{"compound": "interstitial oxygen in amorphous InGaZnO₄ quenched at 3 K/ps", "system": "peroxide-type site, coordination in charge state 0: O_a (Ga 2.02 Å, In 2.22 Å), O_b (In 2.16 Å, In 2.24 Å)", "method": "HSE06 (relaxed in HSE06)", "remark": "a learned potential made the glass; not checked against measurements, and a related check on crystals missed; one site in one model", "effective Hubbard correlation energy U of the defect [eV]": -0.52}